First-principles data

S substituting for Co at the Σ9 (221)[1-10] symmetric tilt grain boundary in fluorite CoSi2, solute concentration at the boundary of 1 atom/1.27 nm²
functional: r²SCAN
remark: not checked against measurements
Rice-Wang change in the work of separation per solute atom (negative if embrittling) (solute left where the cleavage finds it): -2.46 eV
change in the work of separation per area (solute left where the cleavage finds it): -0.31 J/m²
free-surface segregation energy from a substitutional site in bulk CoSi2 (negative if bound) (solute left where the cleavage finds it): -2.44 eV

Σ13 [001] STGB with a (320) boundary plane in FCC Cu
functional: GGA-PBEsol
remark: the same calculation in r2SCAN missed its lab check
grain boundary energy: 0.883 J/m²

an interstitial O2 molecule in amorphous In-Ga-Zn oxide (In:Ga:Zn = 4:2:3), at a site beside a void where it rests at charge 0 as a triplet O2 molecule, with O bonded to no metal, and O bonded to no metal, Fermi level at the conduction band minimum, against O2 gas
functional: HISS
remark: a learned potential made the glass; not checked against measurements, and a related check on crystals missed; without dispersion; one site in one model
formation energy (charge 0): 1.00 eV
formation energy (charge -1): -0.64 eV
formation energy (charge -2): -1.56 eV

Br-loss channel forming NiCl⁻ in DEA to gaseous NiClBr
functional: ωB97M-V//ωB97X-D3(BJ)
remark: not checked against measurements; a ground state's spin is unsure
thermochemical threshold energy at 0 K: 1.76 eV

monoclinic HfO2 [P2_1/c], C_i, defect charge +4, C1 point symmetry
functional: PBEsol at r2SCAN's lattice
remark: the structure may be metastable in r2SCAN
mean distance from C to 4 O neighbours (for the defect's C): 1.406 Å

MoF6 adsorbed on fluorinated α-Al2O3(0001), with 15.3 bridging F per nm², coverage 0.73 per nm², intact
functional: RPA@PBEsol//r2SCAN+rVV10
remark: not checked against measurements
adsorption energy (negative if bound): -0.18 eV

amorphous-phase InGaZnO4, O atom (bonded to 1 In and 2 Ga at 1.81 to 2.38 Å), undefected host, quenched structure no. 2
functional: r2SCAN with semicore states
remark: such values missed their lab check; a learned potential made the glass
quadrupole coupling C_Q of ¹⁷O: 5.21 MHz

α-quartz SiO2, Hf_Si–O_i pair, charge state -1, total spin 1/2, approximate point group C1
functional: PBEsol on HSE06 geometries
net spin on all the Hf atoms: -0.01 electrons
net spin on all the O atoms: 1.02 electrons
net spin on all the Si atoms: -0.01 electrons